Calculated properties

## O-precovered Mo(110) (6.2 O per nm²) with adsorbed Al(CH₃)₃, lateral cell area: 1.12 nm²
rev-vdW-DF2 results
remark: an adsorbed state may be short-lived
shortest bond from adsorbate Al to surface Mo: 2.74 Å
shortest bond from adsorbate C to surface Mo: 2.40 Å
longest Al-C bond length within the adsorbate: 2.26 Å
Al-H bond length within the adsorbate: 2.00 Å